[CrF3(OH)2(H2O)]2− in water, spin-3/2 octahedral complex by ωB97M-V/SMD//B3LYP-D4 with 12 explicit outer waters -> net IAO charge on the outer-sphere waters -0.61 e
wurtzite AlN (space group P63mc), N on Al's site, net spin 0 μB at charge 0 and 1 μB at charge -1, in a metastable form at charge 0 by HSE06 -> configuration coordinate displacement ΔQ for the 0/-1 transition 2.08 amu^½ Å, largest atom displacement on changing charge state, 0/-1 0.33 Å
cyclic CH2CH2CH2CH2CH2 adsorbed on the Ir(211) surface by rev-vdW-DF2 -> ΔZPE of adsorption -0.09 eV, q_Bader(ads) 0.11 e, change in work function due to adsorption of one adsorbate per 1.09 nm² -0.81 eV, largest harmonic frequency of the adsorbed species 3006 cm-1
one Kr atom on free-standing graphene with a six-atom hole (one ring), at the top of the permeation barrier by rev-vdW-DF2 on r²SCAN+rVV10 geometries -> size of the largest atomic moment that opposes the main one (in its PAW sphere) 0.52 μB, size of the largest atomic moment (in its PAW sphere) 0.52 μB
amorphous 2:1:1 indium-gallium-zinc oxide, O atom (bonded to 1 In, 1 Ga and 2 Zn; 3.95 Å from the defect) at interstitial H (charge +1; as a hydroxyl; nearest metals Zn at 2.6 Å, In at 2.6 Å, In at 2.6 Å, Zn at 3.0 Å and Ga at 3.0 Å) by r2SCAN (remark: not checked against measurements; a learned potential made the glass; without the cell's charged background, about 0.2 eV higher per unit of positive charge; with the core hole its sign may differ) -> initial-state ΔBE(O 1s) vs. the O mean in the defect-free film 0.71 eV, initial-state O 1s core-level binding energy shift relative to the same atom in the defect-free structure 0.12 eV
bare Ru(0001) surface, reaction Ru(tmm)(CO)3 → C7H5O3Ru* + H* (by C-H scission; Ru(tmm)(CO)3 = tricarbonyl(trimethylenemethane)ruthenium) at a full inhibitor layer of isopropanol (bound by iPrOH → C3H7O* + ½ H2; 3.8 per nm²), supercell area of 1.57 nm² by rev-vdW-DF2//r²SCAN+rVV10 (remark: not checked against measurements) -> ΔE_TS (vs. separated reactants) 0.72 eV, transition-state energy relative to the adsorbed state 1.08 eV, ΔE_TS, inhibited minus uninhibited surface, each at its best site 3.75 eV, reaction energy from the separated reactants to the adsorbed products -0.01 eV
fluorinated β-Ga2O3(010), with 11.6 F per nm², ligand transfer F* + Ga(CH3)3 → CH3* + GaF(CH3)2, which hands CH3 to a top Ga atom (originally bonded to 3 F and 2 O), 1.37 nm² cell by rev-vdW-DF2//r²SCAN+rVV10 (remark: not checked against measurements; the surface is metastable, as it has a lower form) -> E(adsorbed products) − E(separated reactants) -2.36 eV, ΔE (separated reactants → separated products, most stable surface structure found) -0.60 eV
amorphous 1:1:2 indium-gallium-zinc oxide, O atom (of a hydroxyl; neighbours Ga at 1.88 Å (which has 4 O), Zn at 2.04 Å (4 O); H at 0.981 Å; 0.98 Å from the defect) at interstitial H (charge +1; as a hydroxyl; nearest metals Ga at 2.3 Å, Zn at 2.4 Å, Ga at 2.7 Å, Zn at 2.9 Å and Ga at 3.6 Å) by r²SCAN ΔSCF (remark: a learned potential made the glass; without the cell's charged background, about 0.2 eV higher per unit of positive charge) -> O 1s core-level binding energy shift relative to the O average in the defect-free film 1.41 eV
gas-phase electron-impact dissociative ionization Sc(SiH3)3 + e⁻ → Sc(SiH3)2⁺ (rearranged) + SiH3 + 2e⁻ by CCSD(T)//ωB97X-D3(BJ) (remark: not checked against measurements) -> thermochemical threshold E_th(0 K) 8.80 eV
gas-phase dissociation Ni(EtCp)(OH)⁻ → Ni(EtCp) + OH⁻ by ωB97M-V//ωB97X-D3(BJ) (remark: not checked against measurements; the double hybrid and the other functionals disagree) -> 0 K dissociation energy 3.37 eV
free-standing (-101) slab of monoclinic (P21/c) ZrO2 with 8 cation layers, 1 O removed per 35 Å² of each surface, with 2 F added in place of each by r²SCAN+rVV10 (remark: not checked against measurements) -> mean Bader charge of the cations in cation layer 1, counted inward from the surface and averaged over the two faces 2.69 e, mean Bader charge of the cations in cation layer 2, counted inward from the surface and averaged over the two faces 2.68 e, mean Bader charge of the cations in cation layer 3, counted inward from the surface and averaged over the two faces 2.67 e, mean Bader charge of the cations in cation layer 4, counted inward from the surface and averaged over the two faces 2.68 e
rearranged configuration of a-SiO2 with free surface OH after HCl adsorption at 4.1 molecules/nm², removal of one surface atom as SiCl4(g), cell area 1.45 nm² by HSE06//r²SCAN+rVV10 (remark: not checked against measurements; a rebuilt layer, which a real surface needn't reach; an upper bound; one patch of a glass that a learned potential made) -> removal energy at the easiest site found, with any ligands taken from the surface 5.42 eV
tetragonal (P42/nmc) HfO2 co-doped with Y on 6.25% and Si on 3.12% of the cation sites, with compensating vacancies on 1.56% of the O sites, σ = 0, single SQS configuration, Hf29Y2SiO63 by LDA (remark: not checked against measurements) -> shortest pseudocubic lattice parameter 5.024 Å, intermediate-length cell edge in the pseudocubic setting 5.024 Å, maximum pseudocubic lattice parameter 5.072 Å
diamond cubic Si (space group Fd-3m), Pt on Si's site, charge -1, spin 1/2, about C1 symmetry, nucleus: Pt with 4 Si at 2.31 to 2.34 Å, part of the defect and with the most spin by r²SCAN on HSE06 geometries (remark: transition-metal guests' couplings missed their lab check; not the lowest state that a search found; the ground state is unsure; the orbital term is left out, and may be large; in a test radical the isotropic part was over 25% off the all-electron value) -> anisotropic ¹⁹⁵Pt hyperfine coupling constant b (A∥ = a + 2b) 252 MHz
3C-SiC (space group #216), Rh dopant on a Si site (Rh_Si) by HSE06 -> d_NN(Rh–C) at q = +1 1.96 Å, off-center displacement of Rh (charge state +1) 0.01 Å, d_NN(Rh–C) at q = 0 1.99 Å, off-center displacement of Rh (charge state 0) 0.01 Å, d_NN(Rh–C) at q = -1 2.02 Å, off-center displacement of Rh (charge state -1) 0.01 Å
decomposition of adsorbed RhF to Rh and F adatoms on Rh(111) precovered with 15.9 × 10¹⁴ Si atoms/cm², A = 1.01 nm² by optB88-vdW//rev-vdW-DF2 (remark: the same calculation in rev-vdW-DF2 missed its lab check on clean surfaces' barriers) -> E_TS − E_IS, with the adsorbed reactant as initial state 0.18 eV, E_a of the reverse step, with the products adsorbed apart as the reference 0.86 eV, ΔE_a,app (covered − clean), with gas-phase reference states -2.04 eV
zincblende GaAs, Pt dopant on a Ga site (Pt_Ga), net spin moment: 1 μB for charge 0, 0 μB for charge -1 by r2SCAN (remark: the spin is unsure; this method missed its lab check) -> (-/0) CTL above the VBM 0.60 eV, (-/0) CTL below the CBM 0.36 eV
alpha-Al2O3 (space group #167), Pd dopant on an Al site (Pd_Al), net spin moment: 1 μB for charge 0, 2 μB for charge -1 by DD-r²SCAN -> configuration coordinate displacement ΔQ for the 0/-1 transition 1.69 amu^½ Å, largest atom displacement on changing charge state, 0/-1 0.14 Å
oxidative attack of aqueous HO2⁻ on the Ge–Si bond of the Ge(SiH3)(OH)2–SiH3 cluster model of SiGe, 2 extra explicit H2O, [etchant] = 1 M, multistep oxidation pathway by ωB97M-V/SMD//B3LYP-D4 (remark: this method missed its lab check) -> electronic energy of the third intermediate relative to the separated reactants (with the bond broken and nothing in its place) -85.1 kJ/mol, electronic energy of the fourth transition state relative to the separated reactants (Ge-O forms and O-O breaks) -38.5 kJ/mol, electronic energy ΔE of the product complex referenced to the free reactants -526.4 kJ/mol
β-Si3N4(0001) with 6.0 NH2 and 6.0 NH per nm², reaction N-H* + SiH2I2 → N-SiHI2* + H2 (first ligand exchange), 1.50 nm² cell by transition-state theory on HSE06-D3(BJ)//r²SCAN+rVV10 with a ωB97M-V cluster correction (remark: r2SCAN+rVV10 missed its lab check on barriers) -> base-10 log of the elementary-step rate constant, in s⁻¹, from the adsorbed initial state at 300 °C -0.1, base-10 log of the elementary-step rate constant, in s⁻¹, from the adsorbed initial state at 400 °C 1.8
a-In2O3, O atom (bonded to 4 In; 2.63 Å from the defect) at interstitial H (charge -1; as a hydroxyl; nearest metals In at 2.6 Å, In at 2.7 Å, In at 2.8 Å, In at 2.9 Å and In at 3.0 Å) by r2SCAN (remark: not checked against measurements; a learned potential made the glass; metals trap two of the electrons, and in HSE06 such forms are almost never as stable as charge +1; includes a lasting rearrangement of the glass; without the cell's charged background, about 0.2 eV higher per unit of positive charge; with the core hole its sign may differ) -> initial-state ΔBE(O 1s) vs. the O mean in the defect-free film -0.29 eV, initial-state O 1s core-level binding energy shift relative to the same atom in the defect-free structure -0.23 eV
dissociative attachment process e + CrO2(NH2)2 → O⁻ + CrO(NH2)2 in the gas phase by CCSD(T)//ωB97X-D3(BJ) (remark: not checked against measurements; some of this molecule's thresholds have a large triples correction; a structure keeps a stray imaginary mode) -> thermochemical threshold E_th(0 K) 3.85 eV
the reaction WO(C2H5)Cl3* → WOCl3* + C2H5* on W(110) by RPBE//rev-vdW-DF2 (remark: a lower path, on which other bonds change too, may exist; only an estimate, as no saddle converged) -> E_TS − E_IS, with the adsorbed reactant as initial state 1.02 eV
the gas-phase dissociative ionization e⁻ + AlH(OEt) → AlH⁺ + OEt + 2 e⁻ by ωB97M-V//ωB97X-D3(BJ) (remark: not checked against measurements; a structure keeps a stray imaginary mode) -> thermochemical threshold E_th(0 K) 11.41 eV
wurtzite AlN alloyed with Zn and Hf at 16.7% and 16.7% of the cation sites, respectively, (0001) film, +1% epitaxial strain, one Al32Zn8Hf8N48 SQS supercell by r²SCAN+rVV10 -> mean BEC of Al perpendicular to c 2.64 e, mean Z*_∥(Al), parallel to c 2.78 e, mean BEC of Zn perpendicular to c 1.86 e, mean Z*_∥(Zn), parallel to c 1.97 e, mean BEC of Hf perpendicular to c 3.61 e, mean Z*_∥(Hf), parallel to c 4.18 e
ferroelectric orthorhombic HfO2, Sr dopant on a Hf site (Sr_Hf), each chemical potential set to the energy per atom of the pure element by HSE06 (remark: a hybrid suits this metal reservoir poorly; not checked against measurements) -> formation energy for E_F in the middle of the band gap 4.19 eV, most stable charge state with the Fermi level at midgap -2 e, E_f(q = +2, E_F = E_VBM) 6.66 eV, E_f(q = -1, E_F = E_VBM) 9.20 eV, E_f(q = -2, E_F = E_VBM) 10.26 eV
elementary step CH3CH2CH2CH2* + * → CH3CH2CHCH2* + H* on Mo(110) by optB88-vdW//rev-vdW-DF2 (remark: the same calculation in rev-vdW-DF2 missed its lab check) -> E_TS − E_IS, with the adsorbed reactant as initial state 0.29 eV
intermediate complex in the ligand exchange RhCl3 + BH3 → RhHCl2 + BH2Cl in the gas phase, singlet, both breaking and forming bonds present by PBE0-D3(BJ)//ωB97X-D3(BJ) (remark: not checked against measurements; a ground state's spin is unsure) -> relative enthalpy at 298 K (vs. separated reactants) -145.1 kJ/mol
*SiF3I → *SiF2I + *F on the Ni/Si-terminated NiSi(111) facet by r²SCAN+rVV10//rev-vdW-DF2 (remark: not checked against measurements) -> ΔE of reaction with adsorbates at infinite separation -1.43 eV
a-Ta2O5 with an OH site density of 4.7 sites/nm², MoO2Cl2 adsorbed on a full inhibitor layer of bis(dimethylamino)dimethylsilane (bound by SiMe2(NMe2)2 + H* → SiC4H12N* + C2H7N; 3.1 per nm²), supercell area of 1.27 nm² by rev-vdW-DF2//r²SCAN+rVV10 (remark: not checked against measurements; one patch of a glass that a learned potential made; the slab has a lower form) -> adsorption energy for molecular (undissociated) adsorption, negative if favorable -0.72 eV
CH3N(C)CH2CH2N(CH)CH3 adsorbed on the Al/Co-terminated CoAl(110) surface by r²SCAN+rVV10//rev-vdW-DF2 (remark: the same calculation in rev-vdW-DF2 missed its lab check; the slab's lower magnetic state isn't used) -> E_f [CH4(g)/NH3(g)/H2(g) reference] 5.90 eV
amorphous InGaZnO4 quenched at 270 K/ps, Ga atom (bonded to 4 O; 3.79 Å from the defect) at an O vacancy holding one H (charge -1; as H on metal; the missing O was bonded to 2 In, 1 Ga and 1 Zn; nearest metals Ga at 1.8 Å, Zn at 1.9 Å, In at 2.3 Å, In at 3.5 Å and In at 3.6 Å) by r2SCAN (remark: such values missed their lab check; a learned potential made the glass; metals trap two of the electrons, and in HSE06 such forms are almost never as stable as charge +1; includes a lasting rearrangement of the glass) -> nuclear quadrupole coupling constant C_Q of ⁷¹Ga 15.9 MHz, asymmetry parameter η of the electric field gradient tensor 0.84